Task: estimate the DFT (r2SCAN) result for the bcc W Σ3(110) twist GB with N solute (number of solute atoms per unit GB area = 1.17 nm⁻²) (remark: this method missed its lab check).
Answer: segregation energy at the most stable site, relative to the most stable site in bulk W (negative = bound) -1.71 eV